Simulation summary

According to HSE06, a Nb(Sn) center in romarchite (SnO) (remark: this method missed its lab check) has a q_min (lowest stable charge state) of 0.00 e.
At the DD-RSH-CAM level, a Mg(Si) center in zinc-blende GeSi [#216] (remark: a charge may not be stable) shows a q_min (lowest stable charge state) of -2 e.